First-principles data

RPA@r2SCAN predicts that Al2CO in P-4m2 has a ΔH_f of -1.50 eV/atom.